Calculated properties

RbCaCeBr6 (space group #163)
functional: HSE06
calculated band gap Eg: 4.82 eV